Computed values

r²SCAN gives titania [I4₁/amd] (anatase, tension in the [110] direction, remaining stresses allowed to relax) (remark: past the first instability in r2SCAN) a minimum Ti–O distance at maximum stress among atoms that are neighbors in the unstrained crystal of 1.83 Å and a largest separation of initially neighbouring titanium and oxygen atoms at the highest stress reached of 2.29 Å.